Simulation summary

linear response in PBEsol, with spin-orbit coupling run on NaCl-type PaAs finished: λep including spin-orbit effects = 0.080
linear response in PBEsol, with spin-orbit coupling run on L12 Pt3Pb in Pm-3m finished: λep including spin-orbit effects = 0.20